DFT results

rhombohedral zinc metatitanate (10-14)/rhombohedral LaSb5O12 (10-14) | r2SCAN+rVV10 | interfacial work of separation: 0.97 J m-2 | shortest distance across the interface: 1.99 Å | interfacial dipole energy: -0.29 eV
cubic ScPt3 (111)/orthorhombic SrCaSi (001) | r2SCAN+rVV10 (remark: this method failed a lab check: work of separation) | interfacial work of separation: 2.44 J m-2
crystalline CuNi/a-ZrO2 stack | r2SCAN (remark: a learned potential made the glass; this method failed its lab check) | effective work function: 4.557 eV
orthorhombic BaPdS2 (110) with a tetragonal CdZnTe2 (100) [zincblende (110)] overlayer | r2SCAN+rVV10 with HSE06 band edges | valence-band offset (film minus the substrate): 0.50 eV | conduction-band offset (film minus the substrate): 0.83 eV
hexagonal La10Si8O3 (10-10)/rhombohedral lithium cobalt oxide (0001) | r2SCAN+rVV10 | shortest distance across the interface: 2.48 Å | interfacial dipole energy: 2.44 eV
Si→Se substitution at the TiSi(010)/Si(110) junction interface, impurity sheet density 1.59×10¹⁴ cm⁻² | HSE06 (remark: an idealized interface; the same calculation in r2SCAN failed its lab check) | ΔSBH for electrons (doped − undoped): -0.09 eV
crystalline Ta3WN4/a-Al2O3 stack | r2SCAN (remark: a learned potential made the glass; this method failed its lab check) | effective work function: 4.620 eV
YSi on Ga2AsSb(110) | r2SCAN | interface energy per unit area: -0.42 J m-2
tetragonal NbPd3 (001)/orthorhombic palladium disulfide (001) stack | r2SCAN+rVV10 with HSE06 band edges (remark: this method failed a lab check: a barrier's change between two metals on one substrate) | n-type Schottky barrier: 0.26 eV | p-type Schottky barrier: 0.64 eV
dinickel silicide deposited on AlGaAs2 (110) | r2SCAN | interface energy per unit area: 1.52 J m-2
tantalum nitride (10-10) [P-6m2]/tetragonal strontium orthotitanate (001) | r2SCAN+rVV10 (remark: this method failed a lab check: work of separation) | interfacial work of separation: 0.60 J m-2
P-3m1 TiSe2(0001) on Fm-3m YSe(100) | r2SCAN+rVV10 | interfacial work of separation: 1.37 J m-2 | shortest distance across the interface: 2.71 Å | contact potential V_c: 2.77 eV
Cmcm Ta3N5(110) on Pcca BiGaO3(001) | r2SCAN+rVV10 with HSE06 band edges | valence-band offset (film minus the substrate): 0.69 eV | conduction-band offset (film minus the substrate): -0.02 eV
Ge0.65625Si0.34375/silicon heterojunction, pseudomorphic on Ge(001) | HSE06+SOC | conduction-band offset (second layer minus the first layer): -0.589 eV | valence-band offset (first layer minus the second layer): 0.321 eV | computed energy gap of the first layer: 0.737 eV | computed energy gap of the second layer: 0.469 eV
NbGa3 deposited on AlGaN2 (10-10) | r2SCAN with HSE06 band edges (remark: this method failed its lab check) | n-type Schottky barrier: 1.62 eV | p-type Schottky barrier: 2.57 eV
tetragonal iron platinum (100)/tetragonal hafnium oxide (001) stack | r2SCAN+rVV10 with HSE06 band edges (remark: this method failed a lab check: a barrier's change between two metals on one substrate) | n-type Schottky barrier: 1.61 eV | p-type Schottky barrier: 4.70 eV